We ran r2SCAN+rVV10 on a free-standing (111) film of 6 cation layers cut from polar orthorhombic (Pca21) HfO2 (polar axis c, with 1 × (OH⁻ added on the positive face and H⁺ added on the negative face), doped with 2 N for O and 1 O vacancy per 45 Å² cell, dopants in the outermost cation layer at the polarization's positive face) (remark: not checked against measurements; includes a lasting rearrangement of the host; sensitive to the arrangement of H) and found that its change on doping in the vacuum-level step (polarization's positive face minus polarization's negative face) is 0.04 eV.